First-principles data

HSE06 run on interstitial F in amorphous In-Zn oxide (In:Zn = 1:2), at a site where it rests at charge -1 as a fluoride ion, with F bonded to Zn at 2.02 Å, Zn at 2.13 Å, Zn at 2.48 Å, Fermi level at the conduction band minimum, against ½F2 (remark: a learned potential made the glass; not checked against measurements; one site in one model) finished: charged-state formation energy (q = -1) = -2.98 eV
scalar-relativistic LDA run on an isolated pair of neutral Zr and Os atoms, lowest electronic state found, relative to the separate atoms (remark: not checked against measurements; lacks spin-orbit coupling, which matters here) finished: pair interaction energy at an interatomic distance of 1.1 Å = 128.3 eV, pair interaction energy at an interatomic distance of 1.2 Å = 74.32 eV, pair interaction energy at an interatomic distance of 1.3 Å = 40.95 eV, pair interaction energy at an interatomic distance of 1.4 Å = 20.24 eV, pair interaction energy at an interatomic distance of 1.5 Å = 7.483 eV, pair interaction energy at an interatomic distance of 1.6 Å = -0.202 eV
r²SCAN-D4//ωB97X-D3(BJ) run on dissociative ionization of gas-phase AlH3(C2H4) by electron impact to give AlH2(C2H4)⁺ + H + 2e⁻ (remark: not checked against measurements) finished: Eth (thermochemical, 0 K) = 9.63 eV
r2SCAN run on SrPt3Al2 (P6/mmm) (remark: not checked against measurements; the lattice has imaginary phonons at 295 K in one or more functionals) finished: Fermi surface area (both spin channels included) = 19.8 Å⁻², Fermi velocity averaged over the Fermi surface = 10.4 ×10⁵ m/s, electronic density of states at the Fermi energy, N(EF) = 0.245 states/(eV atom)
ωB97M-V//ωB97X-D3(BJ) run on gas-phase dissociative electron attachment e⁻ + Hf(EtCp)(NMe2)3 → Hf(NMe2)3 + EtCp⁻ (remark: not checked against measurements) finished: Eth (thermochemical, 0 K) = 2.79 eV
HSE06 + Boltzmann transport with a constant mean free path run on Ti2Rh6B (Fm-3m, no. 225), r2SCAN structure (remark: not checked against measurements) finished: transverse orbital magnetoresistance Δρ/ρ at Bλ = 100 T nm (averaged over three axes) = 1.1 %, transverse orbital magnetoresistance Δρ/ρ at Bλ = 1000 T nm (averaged over three axes) = 39 %, three-axis-averaged longitudinal orbital magnetoresistance at Bλ = 100 T·nm = 0.20 %, three-axis-averaged longitudinal orbital magnetoresistance at Bλ = 1000 T·nm = 4.0 %
transition-state theory on HSE06-D3(BJ)//r²SCAN+rVV10 run on hydroxylated m-ZrO2(-111) with 4.5 × 10¹⁴ bridging OH/cm², HfCl4 adsorbed on a full inhibitor layer of aniline (bound by aniline + OH* → C6H6N* + H2O; 2.3 per nm²), 1.33 nm² cell (remark: not checked against measurements; with estimated vibrations) finished: activation energy for molecular desorption from the Arrhenius equation at 250 °C = 1.82 eV, log10 of the molecular desorption rate constant in s⁻¹ at 150 °C = -4.4, log10 of the molecular desorption rate constant in s⁻¹ at 250 °C = -0.2, log10 of the molecular desorption rate constant in s⁻¹ at 350 °C = 2.6
r²SCAN+rVV10 run on α-cristobalite SiO2(101) with 4.9 Si-CH3 per nm², surface C atom (bonded to 3 H, and to N of the adsorbate; 1.9 Å above the adsorbate-free surface's top heavy atom) beside reacted N2O (turned into CH3N2O (with CH3 from the slab, on Si)), coverage 0.61 per nm² (remark: other products may be lower) finished: C-H bond distance = 1.09 angstrom, distance from surface C to the bonded N atom of the adsorbate = 1.46 angstrom
B2GP-PLYP-D3(BJ)//ωB97X-D3(BJ) run on gas-phase dissociative electron attachment e⁻ + GeH2(tBu) → GeH(tBu) + H⁻ (remark: not checked against measurements) finished: Eth (thermochemical, 0 K) = 1.87 eV
r²SCAN-D4//ωB97X-D3(BJ) run on gas-phase dissociative electron attachment e⁻ + Ta(NtBu)(OH)3 → Ta(OH)3 + NtBu⁻ (remark: not checked against measurements) finished: Eth (thermochemical, 0 K) = 5.67 eV
optB88-vdW//r²SCAN+rVV10 run on amorphous WO3 with 4.1 OH/nm² (model of the native oxide on W), reaction O-H* + Hf(NO3)4 → O-Hf(NO3)3* + HNO3, 1.46 nm² cell (remark: not checked against measurements; one patch of a glass that a learned potential made; the path is probably at a poor site) finished: reaction energy to the adsorbed products, relative to the separated reactants = -1.23 eV, ΔE_rxn (separated reactants → separated products) = -1.02 eV, desorption energy of the gaseous by-product = 0.21 eV
r²SCAN+rVV10 run on 12-formula-unit anatase TiO2 cell containing 2 Nd_Ti and 1 oxygen vacancy (V_O), lowest arrangement found, stress-free, space group P1 (remark: not checked against measurements; the anatase cell is partly reconstructed; 4f levels left out) finished: fraction of O character at the top of the valence band = 0.94, fraction of Ti character at the top of the valence band = 0.05, normalised weight w_Ti at the conduction band edge = 0.94, normalised weight w_O at the conduction band edge = 0.05
HSE06 on r²SCAN+rVV10 geometries run on freestanding Hf0.5Zr0.5O2 membrane with (-111) faces and 3 cation layers, derived from the monoclinic P21/c polymorph, Hf and Zr in alternate planes, with 4 × (O replaced by 2 F) on each face per 44 Å² cell (remark: not checked against measurements) finished: surface formation energy (mean of both faces, relative to the crystal and free HF and H2O at 0 K) = -1.00 J m⁻², energy measured from bulk monoclinic (P21/c) and reservoirs of free HF and H2O at 0 K = -458.5 meV per cation, formation energy of the F-substituted slab from the clean slab and HF with loss of H2O, per O replaced by 2 F (negative if favourable) = -1.431 eV, absolute value of the vacuum-level discontinuity across the film = 0.02 eV, IP − IP_bare (each from the bulk valence band edge and averaged over both faces) = 2.76 eV
CCSD(T)//ωB97X-D3(BJ) run on dissociation of gas-phase SiH2(OH2) on electron capture into neutral H and a loose fragment complex of overall formula SiH(OH2)⁻ (remark: not checked against measurements) finished: Eth (thermochemical, 0 K) = 2.16 eV
r2SCAN run on amorphous In-Ga-Zn oxide (In:Ga:Zn = 4:2:3), O atom (bonded to 1 In and 3 Zn at 1.97 to 2.14 Å), defect-free, quenched sample 6 (remark: such values missed their lab check; a learned potential made the glass) finished: electric quadrupole coupling constant C_Q of the O-17 nucleus = 2.53 MHz, η (EFG) = 0.82
PBEsol on rescaled r²SCAN geometries run on Ru (P63/mmc), free-standing 0.23 nm thick (10-10) film, 2 atomic layers, both faces Ru-terminated and cut 0.78 Å above the next layer, 300 K, current along [1-210] (remark: not checked against measurements; the relaxation wasn't fully converged) finished: ballistic conductance per unit width = 6.97 G₀/nm, ballistic Landauer conductance per cross-sectional area G/A = 2.32 ×10¹⁵ S/m², ratio of ballistic conductance per cross-sectional area to that of the bulk = 1.58, conductivity relative to bulk at the same constant relaxation time = 1.33, percentage of ballistic conductance carried by majority-spin electrons = 41 %
r²SCAN ΔSCF on r²SCAN+rVV10 geometries run on hydroxylated monoclinic HfO2(-111), with 2.3 terminal OH and 2.3 bridging OH per nm², Cl atom (in Cl3Hf; bonded to Hf) of the adsorbed product of the step O-H* + HfCl4 → O-HfCl3* + HCl, coverage 0.76 per nm² (remark: not checked against measurements; the product may have lower forms) finished: Cl 2p3/2 CLS vs. Hf-bonded Cl in gas-phase HfCl4 = -2.34 eV, initial-state part of BE(Cl 2p3/2) − BE(2p3/2 of Hf-bonded Cl in HfCl4 gas) = -1.35 eV, Cl 2p3/2 final-state shift (screening part only) vs. Hf-bonded Cl in HfCl4(g) = -0.99 eV
r2SCAN run on amorphous In-Ga-Zn oxide (In:Ga:Zn = 1:1:2), Zn atom (bonded to 5 O; 3.86 Å from the defect) at an O vacancy holding one H (charge -1; as H on metal; the missing O was bonded to 1 In, 1 Ga and 2 Zn; nearest metals Zn at 2.0 Å, Ga at 2.0 Å, In at 2.1 Å, Zn at 2.3 Å and Zn at 3.4 Å) (remark: not checked against measurements; a learned potential made the glass; it may ionize in a larger cell; metals trap two of the electrons, and in HSE06 such forms are almost never as stable as charge +1; without the cell's charged background, about 0.2 eV higher per unit of positive charge; with the core hole its sign may differ) finished: initial-state ΔBE(Zn 1s) vs. the Zn mean in the defect-free film = -0.15 eV, Zn 1s binding energy shift in the initial-state approximation, relative to the same atom without the defect = 0.05 eV
rev-vdW-DF2 run on an adlayer of CO on Pt(111), 1.29 nm² cell finished: work function of the adsorbate-covered surface at 13.2 per nm² = 5.83 eV, mean net charge per adsorbate from Bader analysis, coverage 13.2 per nm² = -0.08 e, work function of the adsorbate-covered surface at 14.8 per nm² = 5.75 eV, mean net charge per adsorbate from Bader analysis, coverage 14.8 per nm² = -0.08 e
ωB97M-V/SMD//B3LYP-D4 run on the aqueous oxidation of the Ge-Ge bond of GeH2(GeH3)-GeH3 (a cluster model of germanium) by peracetic acid, 3 further explicit waters, etchant at 1 mol/L, one-step oxidation (remark: this method missed its lab check; probably too high, as this functional overestimates saddles with a long O-O bond) finished: Gibbs energy of the transition state relative to the separated reactants (2 Ge-O bonds form, Ge-Ge breaks and O-O breaks, 25 °C) = 156.9 kJ/mol
PBE0-D3(BJ) on r²SCAN+rVV10 geometries run on amorphous porous organosilicate (SiCOH) with a 2:3 molar ratio of methyl groups to silicon (Si27C18O45H54 structural model), one H2O molecule, at one cell's lowest site, centred 2.77 Å from the nearest atom of the undisturbed glass, closest contact H to O 2.15 Å (remark: not checked against measurements; the glass is a bond-switching model) finished: solution energy (relative to the free gas, negative if bound) = -0.44 eV
r²SCAN + Boltzmann transport with a constant mean free path run on Nb4B3C2 (Cmcm, no. 63), r2SCAN structure, axes c < a < b (remark: this method missed its lab check; so anisotropic that a polycrystal's value can lie far from the mean) finished: normal Hall coefficient at 295 K (low field along a, negative for n-type conduction) = -5.41 ×10⁻¹⁰ m³/C, normal Hall coefficient at 295 K (low field along b, negative for n-type conduction) = -5.63 ×10⁻¹⁰ m³/C, normal Hall coefficient at 295 K in a weak magnetic field parallel to c (negative for n-type conduction) = -4.85 ×10⁻¹⁰ m³/C, ordinary Hall effect (OHE) coefficient averaged over orientations at 295 K (weak field, negative for electrons) = -5.30 ×10⁻¹⁰ m³/C
r²SCAN-D4//ωB97X-D3(BJ) run on the gas-phase dissociative ionization e⁻ + Ni(OH)(acac) → Ni(acac) + OH⁺ + 2 e⁻, acac: acetylacetonato (remark: not checked against measurements) finished: Eth (thermochemical, 0 K) = 16.69 eV
r²SCAN molecular dynamics run on ordered Si0.5Ge0.5 (F-43m, no. 216), Ge PKA, bonded to 4 Si, 144-atom cell at 0 K, kicked along [-0.08 -1 -0.75], 33° from pointing at a bonded neighbour, on a line that passes 0.6 Å from the Ge atom 3.9 Å ahead finished: highest kinetic energy reached by any atom except the primary knock-on atom after a recoil of 6.91 eV = 1.7 eV, highest kinetic energy reached by any atom except the primary knock-on atom after a recoil of 8.29 eV = 2.1 eV, highest kinetic energy reached by any atom except the primary knock-on atom after a recoil of 9.95 eV = 2.5 eV, highest kinetic energy reached by any atom except the primary knock-on atom after a recoil of 11.9 eV = 3.0 eV, highest kinetic energy reached by any atom except the primary knock-on atom after a recoil of 14.3 eV = 3.5 eV, highest kinetic energy reached by any atom except the primary knock-on atom after a recoil of 15.7 eV = 3.8 eV
HSE06 run on 4H-SiC, B-on-Si substitution (B_{Si}), 4H polytype, hexagonal (h) Si site, charge -1 finished: B–C distance to the 4 nearest C neighbors = 1.77 angstrom, harmonic boron–carbon stretch constant for the 4 closest carbon atoms = 3.1 eV/Å²
BEEF-vdW on rev-vdW-DF2 geometries run on clean molybdenum (110) surface, ordered monolayer of the phosphonic acid C12H24F3O3P (R-PO(OH)2 → RPO3H* + ½ H2, R = 12,12,12-trifluorododecyl), 4.09 molecules per nm², 2 per cell (remark: not checked against measurements) finished: SAM formation energy per molecule vs the unfunctionalized surface and gas-phase precursor (negative if exothermic) = -2.96 eV, substrate work function before coating = 4.80 eV
RPBE//rev-vdW-DF2 run on reaction 4/9 RhAl(s) + AlH(CH3)2(g) → 2/9 Rh2Al5(s) + 1/12 Al4C3(s) + 7/4 CH4(g) (remark: this method missed its lab check, putting depositions too far uphill) finished: electronic reaction energy ΔEr = -1.73 eV, ΔG at 200 °C with each gas at 1 bar = -1.73 eV, ΔG at 300 °C with each gas at 1 bar = -1.75 eV, ΔG at 400 °C with each gas at 1 bar = -1.77 eV
transition-state theory on r²SCAN+rVV10 run on pristine Cu(111), reaction Ru(EtCp)2 → Ru(EtCp)* + EtCp* (Ru(EtCp)2 = bis(ethylcyclopentadienyl)ruthenium) at a full inhibitor layer of 1-octanethiol (bound by OctSH → C8H17S* + ½ H2; 6.1 per nm²), 1.48 nm² cell, gas at 10 Pa (remark: not checked against measurements; from a constrained structure, not a true saddle; the inhibitors move aside, over an unknown barrier; with estimated vibrations) finished: log10 of the frequency factor for reaction of the adsorbed molecule in s⁻¹ at 250 °C = 13.9, log10 of the surface reaction rate constant relative to the adsorbed state, k in s⁻¹, T = 250 °C = -106.6
r²SCAN+rVV10 run on zinc- and hafnium-codoped wurtzite AlN, with 16.7% and 16.7% of cation sites occupied, respectively, stress-free, one quasi-random Al32Zn8Hf8N48 cell finished: ECN(Al) = 3.9, mean bond length around Al = 1.898 angstrom, ECN(Zn) = 3.9, mean bond length around Zn = 2.036 angstrom, ECN(Hf) = 4.0, mean bond length around Hf = 2.043 angstrom
TASK on r²SCAN geometries run on F-43m InP containing 6.1×10²⁰ cm⁻³ of Ge_P defects (3.12% of P sites), periodic array of neutral dopants, at the undoped r2SCAN+rVV10 lattice, no spin-orbit coupling (remark: the same calculation in HSE06 missed its lab check) finished: calculated change in Eg on adding as many holes to the undoped host in jellium = 0.015 eV, absorption-edge blueshift for the pristine host with as many holes and a uniform compensating background = 0.343 eV, hole optical effective mass (undoped host, same hole concentration, jellium background) = 0.500 m_0, bare plasma energy of the undoped host with the same number of holes in jellium = 1.30 eV
r²SCAN+rVV10 run on a 6-atom Mo cluster on bare α-MoO3(010), lowest flat-lying form (remark: the flat form isn't level) finished: closest Mo···Mo contact within the cluster = 2.28 angstrom, nearest-neighbor distance to a surface O atom = 1.88 angstrom, cluster charge by Bader (QTAIM) partitioning = 6.63 e, Σm_Hirshfeld over the cluster atoms (spin only) = 0.5 μB, adhesion energy from a single-point free-cluster reference at the supported geometry (positive if bound) = 18.40 eV
r²SCAN+rVV10 run on Cr-doped polar orthorhombic HfO2 (Pca2₁) with Cr on 18.8% of cation sites and charge-compensating vacancies on 4.69% of O sites, stress-free, one quasi-random Hf26Cr6O61 cell, single domain, axis 1 the long one and 3 along the polarization as counted from fluorite (remark: not checked against measurements) finished: effective thin-film piezoelectric constant d33,f, clamped in plane, along c = -5.11 pm/V